First-principles data

Q: What does HSE06 give for wadeite-type Rb2TiSi3O9?
A: The formation energy is -2.84 eV per atom.

Task: estimate the r2SCAN result for Co3Ga2B3 [Cmcm, no. 63] (remark: the magnetic order is undecided).
Answer: magnetic moment per atom 0.00 μ_B/atom

Q: What does r2SCAN give for SrGe6N8 [Imm2, no. 44]?
A: The volume is 13.6 Å³/atom.

Q: What does r2SCAN give for the (201) facet of ThHf2O6 [Pnma, no. 62] (against: GaN) (remark: about 0.7 eV more on a face of like energy)?
A: The ionization potential (semilocal DFT) is 6.40 eV and the electron affinity (semilocal DFT) is 1.15 eV.

Q: What does r2SCAN give for W3Ir29 [Pm-3m, no. 221] (spin polarisation off)?
A: The volume is 14.3 Å³/atom.

Q: What does r2SCAN give for ScCoSb [F-43m]?
A: The Fermi velocity (RMS average) is 2.56 10⁵ m/s, the plasma frequency along the a axis is 3.05 eV, the b-axis plasma frequency is 3.05 eV and the plasma frequency along the c axis is 3.05 eV.

Task: estimate the r2SCAN+U result for V3As2O9 [P4bm, no. 100].
Answer: K_0 44 GPa

Q: What does r2SCAN give for Sr3B2N4 [Pm-3m, no. 221]?
A: The G is 38 GPa and the elastic modulus is 97 GPa.

Q: What does r2SCAN give for the (110) surface of FeRh2Cu [Fm-3m]?
A: The surface energy is 2.09 J/m2.

Task: estimate the r2SCAN result for YScWN4 [Pnma, no. 62].
Answer: formation energy -1.50 eV per atom

Task: estimate the r2SCAN result for Ni26Pt6Ge30BAs [Pm, no. 6].
Answer: magnetic moment per atom 0.00 μ_B/atom

Q: What does r2SCAN give for Pd3TeO6 [Ia-3, no. 206]?
A: The mass density is 7.28 g/cc, the energy relative to competing phases is 179 meV atom⁻¹ and the cohesive energy (E_coh) is 3.71 eV per atom.

Task: estimate the DD-r2SCANH with spin-orbit coupling result for Mg2HgCdS4 [I-42m, no. 121].
Answer: bandgap difference (lowest direct − fundamental, DD-r2SCANH) 0.00 eV

Q: What does HSE06 give for NaSr3SbO6 [R-3c, no. 167]?
A: The calculated bandgap is 4.82 eV.

Q: What does r2SCAN, against HSE06's band edges give for a H interstitial (H_{i}) in CuMgHgAlTe4 [I-4, no. 82]?
A: The donor transition level below the conduction band minimum is 0.86 eV, the defect acceptor level above the valence band edge is 0.81 eV, the deepest defect transition level, from the nearer of the VBM and CBM is 0.81 eV and the ΔE_form(H_i, q = +1) at the VBM is 0.98 eV.

Q: What does DD-RSH-CAM give for K2Sr8Te9 [R-3m, no. 166]?
A: The bandgap calculated with the DD-RSH-CAM functional is 2.98 eV.

Q: What does r2SCAN+rVV10 give for SbI [C2/m, no. 12]?
A: The magnetic moment per atom is 0.00 μ_B/atom.

Q: What does r2SCAN give for the (210) facet of HfAs2 [Pnma, no. 62]?
A: The adsorption energy of the undissociated NH3 molecule with the r²SCAN meta-GGA is -1.41 eV.

Q: What does r2SCAN give for BeAlVO4 [P4_122, no. 91]?
A: The G is 146 GPa and the elastic modulus is 359 GPa.

Task: estimate the r2SCAN result for the (10-12) surface of Sc2Co3Ge [P63/mmc].
Answer: surface energy 1.77 J/m2

Q: What does r2SCAN give for Ba3Ge2Si2Se [I4cm, no. 108]?
A: The G is 22 GPa and the elastic modulus is 56 GPa.

Q: What does r2SCAN give for the (201) facet of Zr3NiPt2 [Cmcm, no. 63] (spin polarisation off)?
A: The surface energy is 1.89 J/m2.

Task: estimate the r2SCAN result for Mn3V3O8 [P2/c, no. 13].
Answer: volume 10.9 Å³/atom

Q: What does r2SCAN+U+rVV10 give for the (10-10) facet of MoO3 [P6_3/m, no. 176]?
A: The surface energy is 0.33 J/m2.